Calculated properties

the first transition state in the aqueous cleavage of the B-O bond of B(OH)2-OSi(OH)3 (a cluster model of borosilicate glass) by H2SO4, 3 further explicit waters, etchant at 1 mol/L, its parts already together, associative path; at this point: B-O forms and 2 H transfers; B3LYP-D4/C-PCM; B–O(leaving group) distance: 1.381 Å; magnitude of the imaginary wavenumber: 231 1/cm; boron–oxygen separation along the forming bond: 1.953 Å; bond angle between the attacking and departing groups: 103 °
polar orthorhombic (Pca21) HfO2 with Y on 12.5% of the cation sites, Si on 6.25% of the cation sites and compensating vacancies on 3.12% of the O sites, stress-free, one quasi-random Hf26Y4Si2O62 cell, single domain, axis 1 the long one and 3 along the polarization as counted from fluorite; r²SCAN (remark: not checked against measurements; the polar phase is strongly distorted); elastic constant C11: 202 GPa; elastic constant C22: 331 GPa; elastic constant C33: 306 GPa; elastic constant C23: 86 GPa; elastic constant C13: 51 GPa; elastic constant C12: 69 GPa
gaseous Ru(C2H5)I(CO)3; ωB97X-D3(BJ); molecular dipole moment: 2.98 D
monoclinic As2Se3 (space group C2/m), Cr interstitial (Cr(i)); r2SCAN+rVV10 (remark: this charge state isn't settled); QTAIM charge of the Cr atom with the defect in the 0 charge state: 1.05 e
free-standing α-Ga2O3(01-12) thin film (corundum, R-3c, 10 cation layers), orientation given in the axes of a 5.0 × 5.0 × 13.4 Å cell, both faces clean; r2SCAN+rVV10 (remark: not checked against measurements; the k-mesh can miss a band edge); ionisation energy (mean of both faces): 6.96 eV; electron affinity E_vac − E_C (avg. of both sides): 4.01 eV; computed bandgap energy (counting any surface states): 2.96 eV
gas-phase reaction AlH2I → AlH + HI; transition-state theory on CCSD(T)//ωB97M-V with Lindemann falloff (remark: the same calculation in ωB97M-V missed its lab check on main-group rates; the saddle lies below the separated products); base-10 logarithm of the reaction rate constant in s⁻¹ at 300 °C in N2 at 100 Pa: -11.8
LuAlB4 (space group Cmmm), r2SCAN structure, axes c < a < b; HSE06; (ρ₀λ)_a, constant mean free path: 31.0 ×10⁻¹⁶ Ω m²; ρ₀λ product along b (constant mean free path approximation): 42.1 ×10⁻¹⁶ Ω m²; (ρ₀λ)_c, constant mean free path: 12.6 ×10⁻¹⁶ Ω m²; ρ×λ figure of merit (constant mean free path, from the isotropic average of the conductivity tensor): 22.2 ×10⁻¹⁶ Ω m²
In(CH3)3 + SiH2Cl2 → In(CH3)2Cl + SiH2ClCH3 (gas-phase ligand exchange); r2SCAN-D4//ωB97X-D3(BJ) (remark: not checked against measurements); ΔH‡(298 K) relative to separated reactants on the singlet surface: 60.5 kJ mol⁻¹
β-Si3N4 (space group P63/m), P on Si's site; G0W0@r2SCAN + r2SCAN relaxation energies (remark: an unsure finite-size correction; the host's gap may be too narrow; not converged with the cell's size; not checked against measurements); E(-1/-3) - E_VBM: 5.52 eV
melt-quenched amorphous InGaZnO4 (quench rate 270 K/ps), O atom (bonded to 2 In, 1 Ga and 1 Zn; to 2 In and 1 Zn without the defect; 3.88 Å from the defect) at an O vacancy (charge 0; the missing O was bonded to 2 In and 1 Zn; nearest metals Zn at 1.7 Å, In at 1.9 Å, In at 2.4 Å, Zn at 2.9 Å and Zn at 3.1 Å); LAK on r2SCAN geometries (remark: such values missed their lab check; a learned potential made the glass); ¹⁷O NMR quadrupolar coupling parameter C_Q: -2.00 MHz
pair of neutral Ti and In atoms in vacuum, lowest electronic state found, relative to the separated-atom limit; scalar-relativistic r2SCAN (remark: not checked against measurements; r2SCAN's free Ti atom has a configuration that isn't the lowest in CCSD(T)); energy relative to the separated atoms at R = 1.6 Å: 13.87 eV; energy relative to the separated atoms at R = 1.8 Å: 5.985 eV; energy relative to the separated atoms at R = 2 Å: 1.820 eV; energy relative to the separated atoms at R = 2.2 Å: -0.204 eV; energy relative to the separated atoms at R = 2.4 Å: -1.093 eV
Cu3Au-type PdCu3; HSE06 (remark: not checked against measurements); combined area of the spin-up and spin-down Fermi surfaces: 34.9 Å⁻²; average Fermi velocity: 11.2 ×10⁵ m/s; electronic density of states at the Fermi energy, N(E_F): 0.279 states/(eV atom)
tetragonal-phase (P4mm) BaTiO3(001) with SrO-terminated SrRuO3(001) top and bottom contacts shorted together, monodomain ferroelectric of 17 cation planes with TiO2 terminations, biaxially strained by -2%, cubic-perovskite-type SrRuO3 epitaxially strained to it, atomically sharp interfaces; PBEsol on r2SCAN+rVV10 geometries (remark: not checked against measurements; sensitive to spin; a band edge is near the Fermi level in r2SCAN+rVV10, so carriers may spill into the film); through-thickness electric field in the film (positive along P, negative against it): -3.3 MV/cm
SiOCH model surface of methylated a-SiO2 (2.8 Si-CH3/nm², 1.4 OH/nm²), reaction O-H* + acetone → O-(acetone·H)*, 1.45 nm² supercell, gas pressure 10 Pa; transition-state theory on optB88-vdW//r2SCAN+rVV10 (remark: r2SCAN+rVV10 missed its lab check on sticking probabilities; one patch of a glass that a learned potential made; the slab may have a lower form); E_a(from adsorbed state, 250 °C) in the Arrhenius rate law: 1.77 eV; log10 of the rate constant from the adsorbed state in s⁻¹ at 250 °C: -5.0; lg(k_rev/s⁻¹), T = 250 °C: 2.3; log10 of the forward rate per site in s⁻¹ at 250 °C, ignoring the reverse reaction: -8.9
SiCl adsorbed on Ru/Si-terminated CsCl-type RuSi(110); RPBE//rev-vdW-DF2 (remark: the same calculation in rev-vdW-DF2 missed its lab check); formation energy E_f with respect to gaseous SiH4, HCl and H2: -1.06 eV
AlH(CH3)2Cl* dissociation to AlH(CH3)2* + Cl* on the (110) face of the γ phase of TiAl, Al-terminated; optB88-vdW//rev-vdW-DF2 (remark: this method puts whole depositions too far uphill; a bond is so stretched that an adsorbate may be little more than its pieces); ΔE_rxn (species adsorbed separately): 0.11 eV